Task: estimate the r2SCAN molecular dynamics result for the recoil ejection of ZrF from the surface of ZrO2(-111) (monoclinic), bare then modified, O ⟶ 2 F at 0.8 nm⁻² (kick along the outward surface normal applied to ZrF as a unit, bridging ligands included, 5 Zr-O, 1 Zr-F and 1 F-Zr surface bonds, Zr 1.15 Å beneath the topmost atom, 1.33 nm² supercell, T = 0 K) (remark: not checked against measurements).
Answer: estimated outward translational kinetic energy of emitted ZrF2O far from the surface, given a recoil of 22.27 eV 0.64 eV, estimated outward translational kinetic energy of emitted ZrF2O far from the surface, given a recoil of 27.11 eV 2.99 eV and estimated outward translational kinetic energy of emitted ZrF2O far from the surface, given a recoil of 29.52 eV 4.15 eV